TaB4 (tantalum tetraboride) [P4/mbm, No. 127]
functional: PBE
formation enthalpy: 0.1 eV per atom

K3Cu4Fe2S6 [C2/m]
functional: r2SCAN
theoretical density: 3.84 g/cm³
formation energy ΔE_cp relative to the most competing phases: -4 meV per atom
energy of cohesion: 3.84 eV per atom

Bi2AgO2I3 [P4/nmm, No. 129]
functional: r2SCAN+rVV10
theoretical density: 7.53 g/cm³
formation energy ΔE_cp relative to the most competing phases: 15 meV per atom
energy of cohesion: 3.17 eV per atom

FeTiMoSe4 [Cm]
functional: r2SCAN
remark: the magnetic order is undecided
max. atomic moment: 3.21 Bohr magnetons
volume magnetization μ_0M: 0.00 T
Fermi-level spin polarization magnitude: 0.0 %